At the rev-vdW-DF2 level, CpH adsorbed on N-terminated ε-TaN(10-11) shows a ΔZPE of adsorption of -0.01 eV, a net atoms-in-molecules (AIM) charge of the adsorbate of -1.26 e, a work function change upon adsorption at one adsorbate per 1.12 nm² of -0.16 eV and a highest adsorbate normal-mode frequency (harmonic approximation) of 3019 cm^-1.
According to HSE06, oxygen vacancy near the interface of (0001)-oriented GaN with Al₂O₃ (interface 1: amorphous Al₂O₃ on the (0001) Ga-terminated face of GaN, site 1.1 Å into the Al₂O₃, bonded to 2 Al + 1 Ga) (remark: one site in one model; a metastable level; includes a wider rearrangement of the stack; not converged with the cell's size; this method missed its lab check) has an ε(+1/0) − E_VBM, GaN of 2.35 eV, an EC − Et (+1/0, GaN) of 0.86 eV, a thermodynamic transition level ε(+1/0) relative to the valence band maximum of amorphous Al₂O₃ of 2.89 eV and an energy from the +1/0 transition level up to the amorphous Al₂O₃ CBM of 2.54 eV.